Computed values

## Al5Cu4Ni (#12)
DFT (PBE) results
mean separation ⟨d⟩ between copper and its 10 closest neighbors: 2.576 Å
mean separation ⟨d⟩ between nickel and its 10 closest neighbors: 2.515 Å